PBE+rVV10L run on brucite MgH₂O₂ (P-3m1), ultrathin sheet, N = 5 layers finished: calculated direct gap Eg,dir = 3.327 eV
PBEsol run on Au₃Zn(111) (Pm-3m), film thickness 4.6 Å finished: work function φ = 5.0 eV
MACE-MPA-0 (machine-learned potential) run on Nb₂MoCN₂(11-20) (P-6m2), film thickness 4.4 Å finished: γ_surf = 2.2 J/m^2
r2SCAN run on SnSi3 (C2/m), (110) surface, 3.9 Å film, hydrogen-capped finished: conduction band minimum below the vacuum level = 2.7 eV
PBE run on Al, (111)-oriented slab, thickness ~12 Å, In replacing the outermost Al atoms finished: electronic density of states near the Fermi level (within about 0.2 eV) = 0.470 states/eV per atom
PET-MAD-S 1.6 (machine-learned potential) run on Rb₄Au₇Sn₂ (R-3m), Cs_Rb (17-fold site), 1/8 substitution finished: ΔE_sub = -0.1 eV
PBEsol run on Na3Ba3Bi2P (P-6) finished: incompressibility = 29 GPa
LDA run on ordered MoSSe₀.₅Te₀.₅, As_Se in a sheet, with 25% arsenic (remark: doubtful) finished: work function φ = 5.2 eV
PBE run on ordered Mg₀.₅Zn₁.₅SnO₄ (R-3m) finished: formation enthalpy = -1.6 eV/atom
PBEsol run on ordered GaAs₀.₂Sb₀.₈ (R3m) finished: formation enthalpy = -0.1 eV/atom
PBE run on NiCuAl2 (Cm) finished: minimum interatomic distance = 2.482 angstrom
PBEsol run on WGe₂(100) (I4/mmm), film thickness 5.0 Å (remark: doubtful: it includes the strain energy of another functional's geometry) finished: γ_surf = 2.0 J/m^2
r2SCAN run on TiTaSi₄(100) (C2/m), film thickness 13.6 Å finished: electronic density of states near the Fermi level (within about 0.2 eV) = 0.551 states/eV per atom
HSE06@PBE run on Ga₂Se₃(0001) (P6₁22), film thickness 6.4 Å finished: calculated direct gap Eg,dir = 2.802 eV; vs lab value: bulk Ga2Se3 (α, sphalerite, F-43m): smallest direct gap = 2.1 eV
PBEsol run on GeSe₂(110) (Pa-3), film thickness 4.8 Å finished: γ_surf = 0.2 J/m^2
PBE+D3(BJ) run on HgSnSe₃ (P3m1), ultrathin sheet, 1 ML finished: average nearest-neighbor distance ⟨dNN⟩ = 2.720 angstrom, geometric thickness (center to center of the outermost atoms) = 6.586 angstrom, a-axis lattice constant = 3.964 angstrom
HSE06 run on PbSnSTe (R3m) finished: calculated E_gap = 0.3 eV
PBE run on hexagonal-diamond Ge(11-20) (P6₃/mmc), film thickness: 10.0 Å, termination: H (remark: doubtful: it includes the strain energy of another functional's geometry) finished: excess energy per unit surface area vs. the bulk and free H₂ molecules = 0.241 J/m^2
PBEsol run on rock-salt TlBr (Fm-3m), (110) surface, 4.6 Å film finished: average nearest-neighbor distance ⟨dNN⟩ = 3.044 angstrom, z_max − z_min of the slab's atomic positions = 2.313 angstrom, minimum interatomic distance = 3.044 angstrom
LDA run on Bi3InS3Se3 (Cm), P substituting for Se (next to 6 Bi), 1 in 9 (remark: doubtful) finished: M_tot per cell = 0.486 μ_B, max. atomic spin moment ms = 0.040 μ_B
r2SCAN run on PdNiSi₂ (Pmn2₁), Fe_Pd, 1/8 substitution finished: a-axis lattice constant = 3.347 angstrom, lattice parameter b = 5.362 angstrom, cell length c = 5.879 angstrom, mean dopant-site bond length (CN = 10) = 2.493 angstrom, change in average atomic volume = -1.726 %
PBE run on EuAgAs (P6₃/mmc), Sn_As, with 25% tin (remark: doubtful) finished: electronic density of states near the Fermi level (within about 0.4 eV) = 0.940 states/eV per atom, spin polarization ratio near the Fermi energy = 88.07 %
PBE run on NiPtF₆ (R-3) finished: max. atomic spin moment ms = 1.727 μ_B
PBE run on LaCu₃Pt₂ (P6/mmm) (remark: doubtful: it includes the strain energy of another functional's geometry) finished: ΔH_mix relative to LaCu₅ (P6/mmm) and LaPt₅ (P6/mmm) = -132.9 meV per atom
LDA run on MoB₄ (Immm) (remark: doubtful: it includes the strain energy of another functional's geometry) finished: formation enthalpy = -0.2 eV/atom
PBE run on A15 Nb₃Si, V_Nb⁰, 32-atom simulation cell, Nb-rich chemical potentials finished: E_f = 2.0 eV
PBEsol run on FeSi-type OsSi finished: calculated direct gap Eg,dir = 0.555 eV; vs lab value: band gap = 0.34 eV (cubic FeSi type, 300 K)
r2SCAN run on LuGa₃ (Pm-3m), V_Ga⁰, 32-atom simulation cell, Ga-rich chemical potentials (remark: doubtful) finished: E_f = 1.0 eV
PBE run on PtNiGeSi (P2₁/m) (remark: doubtful: it includes the strain energy of another functional's geometry) finished: formation enthalpy = -0.5 eV/atom
PBEsol run on TiCu, (001) film, about 12 Å thick, with W for the outermost Ti finished: work function φ = 4.6 eV
HSEsol run on Sr3Ti2RuO9 (P-3m1) finished: max. atomic spin moment ms = 1.146 μ_B
PBE+D3(BJ) run on KC(100) (Immm), film thickness 11.7 Å finished: IP = 3.8 eV